PET-MAD-S 1.6 (machine-learned potential) predicts that K2Te5 (C2/m) has a K0 of 17 GPa.

rVV10 predicts that C20H28I2O4 (P21/c) has a K0 of 11 GPa.

DFT (PBEsol) gives Mn2SeTe (Cm) a K0 of 40 GPa.

hybrid DFT (HSE06) gives SrAg2Te2 (C2/c) a K0 of 32 GPa.

hybrid DFT (HSE06) predicts that Ag2Al (I4/mmm) has a K0 of 97 GPa.

hybrid DFT (HSE06) predicts that PdAgZnGa (F-43m) has a K0 of 120 GPa.

DFT (PBEsol) predicts that TiRuFeAl (F-43m) has a K0 of 208 GPa.

r²SCAN+D3(BJ) predicts that C22H12O4 (P-1) has a K0 of 12 GPa.

MACE-MPA-0 (machine-learned potential) gives Rh2GaAs (Pmc21) a K0 of 136 GPa.

DFT (r2SCAN) gives RbLiWO4 (P63) (remark: doubtful: the cell is unstable against strain in DFT) a K0 of 27 GPa.

DFT (r2SCAN) gives Ni5Al6 (Immm) a K0 of 158 GPa.

PET-OMat-S (machine-learned potential) predicts that AuHg2AlSe4 (I-42m) has a K0 of 49 GPa.